Crystal & Symmetry & Method & ΔH$_f$ [eV/atom] \\
\hline
InNi$_2$O$_6$Ti & R3 & PBEsol & -1.7 \\